Formula  Space group  System  Functional  Remark  ΔE$_{f}$ [eV]
SrMgPt$_{2}$Si$_{2}$  P$\bar{3}$m1  neutral Sr-site vacancy, pure-element reservoirs, 54-atom supercell  r²SCAN+SOC  doubtful: it includes the strain energy of another functional's geometry  4.0
LaPt6Ga4  P-6m2  neutral Pt vacancy (11-fold site), 33-atom cell, from the pure elements  PET-OMat-S (machine-learned potential)  -  1.3
La2Pd3Zn6  P31m  neutral Zn interstitial, 33-atom cell, from the pure elements  r²SCAN+SOC  doubtful: it includes the strain energy of another functional's geometry  0.7
TiPdCuIn  F$\bar{4}$3m  neutral Ti-on-Pd antisite defect, pure-element reservoirs, 32-atom supercell  PET-OMAD-S (machine-learned potential)  -  1.8
Mg$_{3}$Cd$_{4}$S$_{4}$Se$_{3}$  P1  neutral Se-site vacancy (next to 3 Cd and 1 Mg), pure-element reservoirs, 28-atom supercell  MS2  doubtful: it includes the strain energy of another functional's geometry  3.0
RhCu2Al4  Cmmm  neutral Al vacancy (12-fold site), 42-atom cell, from the pure elements  r2SCAN  doubtful  2.0
Ba$_{3}$Sc$_{2}$NbO$_{9}$  P$\bar{3}$m1  neutral Ba-site vacancy (site 2 of 2), pure-element reservoirs, 30-atom supercell  PET-OMAD-S (machine-learned potential)  -  9.5
InAl$_{7}$PAs$_{7}$  Cm  neutral In-on-Al antisite defect (site 2 of 5), pure-element reservoirs, 32-atom supercell  PBEsol  -  0.7
Pt$_{9}$AlSn$_{2}$  P4/mmm  neutral Pt-site vacancy (site 3 of 4), pure-element reservoirs, 24-atom supercell  OFR2  doubtful: it includes the strain energy of another functional's geometry  1.1
Pt$_{2}$SSe$_{2}$Te  Pm  neutral Se self-interstitial, pure-element reservoirs, 24-atom supercell  PET-MAD-S 1.6 (machine-learned potential)  doubtful: it includes the strain energy of another functional's geometry  2.5
Mg2Ir2Si  P4/mbm  neutral Mg vacancy, 40-atom cell, from the pure elements  revTPSS  doubtful: it includes the strain energy of another functional's geometry  1.9
Ti$_{4}$GeSb$_{7}$  Pm  neutral Ti-site vacancy (site 4 of 4), pure-element reservoirs, 24-atom supercell  r2SCAN  -  2.4